DFT results

Calculations on YNi4Si [Cmmm] (on the lattice of YNi4Al) with DFT-PBEsol yield an intrinsic resistivity at 300 K of 16.5 μΩ cm.
Calculations on NiAs-type VP (starting from the NiAs-type structure) with DFT-r2SCAN yield an intrinsic resistivity at 300 K of 29.4 μΩ cm.
Calculations on ZrIr5P [P4/mmm] with DFT-PBEsol yield an intrinsic resistivity at 300 K of 12.4 μΩ cm.
Calculations on In2GaTe3 [P-3m1] (+2% biaxial strain in the (0001) plane) with DFT-r2SCAN yield an intrinsic resistivity at 300 K of 43.7 μΩ cm.
Calculations on VTa2B2 [P4/mbm] (on the lattice of VMo2B2) with DFT-r2SCAN yield an intrinsic resistivity at 300 K of 7.0 μΩ cm.
With DFT-PBEsol, we obtain for HfTiMo2 [Fm-3m] an intrinsic resistivity at 300 K of 25.1 μΩ cm.
With DFT-PBEsol, we obtain for cubic MgYInCu [F-43m, cubic] (in the unit cell of MgYAgCu) an intrinsic resistivity at 300 K of 15.2 μΩ cm.
With DFT-r2SCAN, we obtain for hexagonal Ti2Ge [P-62m, hexagonal] an intrinsic resistivity at 300 K of 36.3 μΩ cm.
Calculations on tetragonal SrCa2Zn [P4mm, tetragonal] with DFT-PBEsol (remark: doubtful) yield an intrinsic resistivity at 300 K of 28.1 μΩ cm.
Calculations on monoclinic TiTaAl6 [C2/m, monoclinic] with DFT-r2SCAN yield an intrinsic resistivity at 300 K of 16.3 μΩ cm.
With DFT-PBEsol, we obtain for tetragonal WGeSi [P4/mmm, tetragonal] an intrinsic resistivity at 300 K of 21.8 μΩ cm.
Calculations on W3VGeSi7 [P4mm] with DFT-r2SCAN yield an intrinsic resistivity at 300 K of 24.4 μΩ cm.
With DFT-PBEsol, we obtain for hexagonal YZrAl6 [P-6m2, hexagonal] an intrinsic resistivity at 300 K of 71.1 μΩ cm.
With DFT-r2SCAN, we obtain for SrMgAl2Ge2 [P-3m1] an intrinsic resistivity at 300 K of 19.8 μΩ cm.
Calculations on hexagonal NbWRuC [P-6m2, hexagonal] with DFT-r2SCAN yield an intrinsic resistivity at 300 K of 42.2 μΩ cm.
With DFT-r2SCAN, we obtain for Zr3Cu3SiGe2 [P-62m] an intrinsic resistivity at 300 K of 111.2 μΩ cm.
Calculations on orthorhombic Sc4NS3 [Cmmm, orthorhombic] with DFT-r2SCAN yield an intrinsic resistivity at 300 K of 37.0 μΩ cm.
Calculations on monoclinic GaAl3 [C2/m, monoclinic] with DFT-r2SCAN yield an intrinsic resistivity at 300 K of 3.9 μΩ cm.
With DFT-PBEsol, we obtain for cubic SrPdAg4 [F-43m, cubic] an intrinsic resistivity at 300 K of 16.3 μΩ cm.
With DFT-PBEsol, we obtain for hexagonal MgW4AlC2 [P-6m2, hexagonal] an intrinsic resistivity at 300 K of 29.7 μΩ cm.
Experimentally, NiSi2 (Fm-3m) has a resistivity of 50 μΩ cm (approximate). With DFT-r2SCAN, we obtain for tetragonal NiSi2 [I4/mcm, tetragonal] an intrinsic resistivity at 300 K of 13.8 μΩ cm.
Experimentally, unstrained Pd (Fm-3m) has a resistivity of 10.8 μΩ cm (bulk value). Calculations on cubic Pd [Fm-3m, cubic] (+1.5% isotropic strain within the (111) plane) with DFT-PBEsol yield an intrinsic resistivity at 300 K of 8.4 μΩ cm.
Calculations on trigonal TaTiSi2C4 [P3m1, trigonal] with DFT-PBEsol (remark: doubtful) yield an intrinsic resistivity at 300 K of 144.4 μΩ cm.
Calculations on tetragonal SrMgPdSi2 [I-4m2, tetragonal] with DFT-r2SCAN yield an intrinsic resistivity at 300 K of 16.2 μΩ cm.